SiO2 on biaxially strained Si0.75Ge0.25(110) (in-plane lattice constant of Si), Si dangling bond (backed by three Si, a centre of the Pb family) near the interface, 0.9 Å into the Si0.75Ge0.25 from interface 1, total charge 0, reaction: Si• + NH3 → Si-NH2 + H | HISS (remark: one path at one site in one model; the bonds that change differ from those named; the released atom ends up bonded, not free; the products have a lower arrangement; not checked against measurements) | energy of the final state relative to the neutral dangling bond alone and NH3 in the gas 0.82 eV